Calculated properties

According to WC, tetragonal TlRbLi2Te2 (P4mm, #99) (remark: doubtful: it includes the strain energy of another functional's geometry) has an energy of formation of -0.8 eV/atom.
At the GGA-PBEsol level, Sc8FeRuCo2 (P422) (1 + 1 superlattice) shows an energy of formation of -0.3 eV/atom.
When NbC (Fm-3m) is measured, the formation enthalpy is -140.7 kJ/mol (298 K). At the RPA@r2SCAN level, rock-salt columbium carbide (Fm-3m, #225) shows an energy of formation of -0.7 eV/atom.
According to SevenNet-0 (machine-learned potential), TiPd2 (I4/mmm) has an energy of formation of -0.7 eV/atom.
According to r²SCAN, monoclinic MnFeCo2Si2 (P2_1/c, #14) (2 + 2 superlattice) has a net moment of 1.1 μB/atom.
According to PET-OMat-S (machine-learned potential), tetragonal TiTaV2Ge2 (P4mm, #99) has an elastic constant C44 of 84.28 GPa and a Poisson's ratio (Hill average) of 0.351.
According to r²SCAN, MoWB2O8 (P-4) (2 + 2 superlattice) has a density of 3.930 g/cm³, a mean distance to the nearest neighbour of 1.524 Å, a lattice constant a of 5.321 Å, a lattice constant c of 12.82 Å, a mean distance from W to its 4 nearest neighbours of 1.830 Å and a mean distance from Mo to its 4 nearest neighbours of 1.830 Å.
At the r²SCAN level, ScSeF (P4/nmm) shows a mean electron mass of 0.51 m_e.
According to PBEsol+DMFT, cubic TaCo2Al (Fm-3m, #225) has a largest lasting moment of a d shell in the paramagnet of 0.492 μB, a largest instantaneous moment of a d shell of 1.457 μB and a mass enhancement of the quasiparticles of 1.889.
At the HSE level, monoclinic Ba3PtPd4Au4 (P2, #3) (2 + 2 superlattice) shows a density of states within about 0.4 eV of the Fermi level of 0.242 states/eV per atom.
At the HSE level, tetragonal BaSrCaMg (P4mm, #99) (1 + 1 superlattice) shows a volume of 46 Å³/atom.
According to PET-OMat-S (machine-learned potential), BaSrZn4Bi4 (P4/mmm) (1 + 1 superlattice) has an energy of formation of -0.3 eV/atom.
According to PET-OMat-S (machine-learned potential), LaCoIn2Bi (P4/mmm) has an energy of formation of -0.4 eV/atom.
According to PET-OMat-S (machine-learned potential), Nb2SeS (Pmm2) (4 + 4 superlattice) has a volume of 17 Å³/atom.
At the N12 level, cubic Ba2GaNbO6 (Fm-3m, #225) (remark: doubtful) shows a mean electron mass of 1.71 m_e.
According to SCAN, tetragonal SrNiSnGe2 (I4mm, #107) has a density of states within about 0.4 eV of the Fermi level of 0.355 states/eV per atom.
According to r²SCAN, monoclinic ZnCdTaN3 (Cm, #8) (2 + 2 superlattice) has a mean electron mass of 0.63 m_e.
At the GGA-PBEsol level, orthorhombic InAl2PSb2 (Imm2, #44) shows an energy of formation of -0.2 eV/atom.
At the GGA-PBEsol level, rhombohedral Mg4RhNiAuAg (R3m, #160) (1 + 1 superlattice) shows an energy of formation of -0.3 eV/atom.
At the r²SCAN level, orthorhombic Hf4ZrTiN2 (Cmmm, #65) (1 + 1 superlattice) shows a calculated band gap of 0.0 eV.
According to r2SCAN-L, orthorhombic FeNiCo6Al4 (Pmmm, #47) (1 + 1 superlattice) has a density of states within about 0.4 eV of the Fermi level of 0.537 states/eV per atom, a spin polarisation near the Fermi level of -26.12 % and a largest spin moment on one atom of 2.802 μB.
At the r2SCAN+rVV10 level, tetragonal TiCd (P4/nmm, #129) (remark: doubtful: it includes the strain energy of another functional's geometry) shows an energy of formation of -0.1 eV/atom.
According to SCAN, trigonal ScInTe2 (P-3m1, #164) (1 + 1 superlattice) has a density of states within about 0.4 eV of the Fermi level of 0.140 states/eV per atom.
At the GGA-PBEsol level, monoclinic Li2Au2SeS (C2/m, #12) (2 + 2 superlattice) shows a mean electron mass of 0.38 m_e.
According to r²SCAN, orthorhombic Nb5V5Cr2 (Pmma, #51) (2 + 2 superlattice) has a volume of 15 Å³/atom.
At the HISS+SOC level, tetragonal Ta4WRu3 (P4/mmm, #123) shows a calculated band gap of 0.0 eV.
According to HSE, rhombohedral ZnInAsS (R3m, #160) has a volume of 25 Å³/atom.
According to HSE, hexagonal TiAlB4 (P6/mmm, #191) (1 + 1 superlattice) has a density of states within about 0.4 eV of the Fermi level of 0.197 states/eV per atom.
According to MACE-MPA-0 (machine-learned potential), tetragonal BeHgSi2As4 (I-4, #82) has an energy of formation of -0.1 eV/atom.
At the PET-OMat-S (machine-learned potential) level, TiRhCu4 (F-43m) shows a bulk modulus of 158 GPa.
At the HSE level, SrLi2O2 (I41/amd) shows a calculated band gap of 4.7 eV.
According to r²SCAN, orthorhombic Mo2FeCoIr4 (Pmmm, #47) (1 + 1 superlattice) has a volume of 13 Å³/atom.